DFT results

gallium(III) nitride, F$_{N}$, defect charge of +2 by r²SCAN (remark: such values missed their lab check, which had only other elements) => average change in gallium 2p binding energy from its perfect-crystal value for 3 atoms 2.2 Å from the defect center (initial-state approximation) 1.55 eV, Ga 2p initial-state CLS (binding-energy scale, perfect-crystal reference) of one atom at a distance of 2.3 Å from the defect centre 1.54 eV